{"formula": "TaRu(101) grown on PbSe(100)", "xc": "r2SCAN+rVV10", "remark": "this method failed a lab check: work of separation", "ideal work of separation [J m-2]": 2.16}